[a mean-field microkinetic model on optB88-vdW//rev-vdW-DF2 (worse than guessing on published processes)] thermal ALD of NiSi2 on Si-terminated NiSi2(111) from NiCp(NO), then SiH2Cl2, doses: 10 Pa for 2 s then 100 Pa for 10 s, with 5 s purges (remark: this model missed its lab check; growth from the precursor alone may be false; the model has no sink for the precursor's carbon, so any that stays limits growth; some by-products' volatility is assumed; saturation is unsure, as dense layers rebuild the surface; no growth of NiSi2, with solid Si3N4 favoured; that may be false, as this functional puts deposition too far uphill): net Ni gain per ALD cycle at a substrate temperature of 100 °C = 0.00 atoms/nm², net Si gain per ALD cycle at a substrate temperature of 100 °C = 0.00 atoms/nm²
[ωB97M-V/SMD//B3LYP-D4 with 12 explicit outer waters plus a DLPNO-CCSD(T) correction found without them] reaction [VO(O2)(H2O)4]⁺ + H2O2 ⇌ [VO(H2O2)(O2)(H2O)3]⁺ + H2O in aqueous solution, ligand, in any protonation state: peroxide (remark: not checked against measurements, and ωB97M-V/SMD's mean absolute error on binding constants is 1.8 log units): logarithmic equilibrium constant log K at 25 °C = -1.4
[hybrid DFT (HSE06)] In-site Na in free-standing InSe single layer (remark: the same atoms are lower as another defect; such sites, shapes and spins missed their lab check): total spin moment, charge state +2 = 0.0 μB, nearest-neighbour Na–Se distance in charge state +2 = 2.79 Å, Bader net charge on sodium in charge state +2 = 0.83 e, total spin moment, charge state +1 = 1 μB, nearest-neighbour Na–Se distance in charge state +1 = 2.77 Å, Bader net charge on sodium in charge state +1 = 0.83 e
[RPBE//rev-vdW-DF2] Cl-covered Ti5Si3(0001) surface with Si/Ti termination (atomic Cl adlayer), 1.44 nm² of surface per periodic cell (remark: not checked against measurements; its magnetic state may differ from rev-vdW-DF2's): mean formation energy per adsorbate at 4.2 per nm², against Cl2(g) = -2.47 eV, mean formation energy per adsorbate at 5.6 per nm², against Cl2(g) = -2.23 eV, mean formation energy per adsorbate at 6.9 per nm², against Cl2(g) = -2.04 eV, mean formation energy per adsorbate at 8.3 per nm², against Cl2(g) = -1.87 eV
[DFT (LDA)] 5-layer stack of MoS2 in AbA CaC AbA BcB CbC stacking, stacking listed bottom to top, anions in uppercase (remark: not checked against measurements): site-averaged electrostatic potential difference φ_2 − φ_1 (layers indexed bottom to top) = 94.4 mV, site-averaged electrostatic potential difference φ_3 − φ_2 (layers indexed bottom to top) = -81.2 mV, site-averaged electrostatic potential difference φ_4 − φ_3 (layers indexed bottom to top) = -83.1 mV, site-averaged electrostatic potential difference φ_5 − φ_4 (layers indexed bottom to top) = -15.4 mV
[DFT (r2SCAN)] Sb substituting for Si at the coincidence interface of Si-terminated CoSi2(111) with Si-terminated 3C-SiC(111), one solute atom per 1.10 nm², matched at 9:13 surface cells, rotated by 13.9°, SiC strained by 1.5% and 1.5% (remark: this method missed its lab check; an idealized interface, with no sites tried inside the SiC): ΔW_sep per solute atom (Rice-Wang), solute on the CoSi2 fracture surface, negative for embrittlement = -2.00 eV, ΔW_sep/A, solute on the CoSi2 fracture surface = -0.29 J m⁻²
[PBEsol at r2SCAN's lattice] monoclinic Ga2O3, Va_O-N_O, charge -1, at a 4-fold site of O and a 3-fold site of O, C1 symmetry, local vibrational mode: the only one, mainly a stretch of Ga-N (remark: its lab check passed, but had no case like this; may lie within the host's longitudinal optical band): wave number within the harmonic approximation = 821 1/cm
[rev-vdW-DF2] AlH2I on the mixed aluminum/scandium-terminated Al3Sc (111) surface (remark: some starts fell apart, so it may be short-lived): Al-I bond length of the adsorbed species = 2.67 Å
[DD-PBE0] one N atom replacing one O atom in amorphous In-Zn oxide (In:Zn atomic ratio 1:5), averaged over sites (remark: a learned potential made the glass; not checked against measurements, and a related check on crystals missed; a single hole may be bound too weakly): E_c − ε(1+/0) = 0.73 eV, E_c − ε(0/1-) = 1.02 eV, ε(1+/0) − E_v = 2.04 eV, ε(0/1-) − E_v = 1.75 eV
[transition-state theory on r2SCAN+rVV10] bare W(110) slab, reaction [C2H3O2]* + Mo(C6H6)2 → [C2H3O2]Mo(C6H6)* + C6H6 at a full inhibitor layer of acetic acid (bound by AcOH → C2H3O2* + ½ H2; 7.4 per nm²), surface cell area 1.48 nm², p = 10 Pa (remark: not checked against measurements; a lower path may exist; a structure isn't fully relaxed; from a constrained structure, not a true saddle; with estimated vibrations): log10 of the reaction probability per impingement at T = 250 °C = -23.3
[PBEsol + Boltzmann transport with a constant mean free path] Zr2Ni2Sn (P4_2/mnm, tetragonal), geometry optimized at the r²SCAN level (remark: not checked against measurements): three-axis average of the transverse orbital MR at a field-mean free path product of 100 T nm = 3.0 %, three-axis average of the transverse orbital MR at a field-mean free path product of 1000 T nm = 82 %, longitudinal orbital magnetoresistance Δρ/ρ at Bℓ = 100 T nm, averaged over three axes = 1.1 %, longitudinal orbital magnetoresistance Δρ/ρ at Bℓ = 1000 T nm, averaged over three axes = 21 %
[ωB97M-V//r2SCAN+rVV10] amorphous SiO2 surface bearing 4.1 OH groups per nm², reaction CF3C2H4SH → C3H4F3S* + H* (by S-H scission, opening one of the surface's Si-O bonds), cell footprint 1.45 nm² (remark: not checked against measurements; one patch of a glass that a learned potential made; the slab has a lower form): adsorbed-product state energy with respect to the isolated reactants = -0.48 eV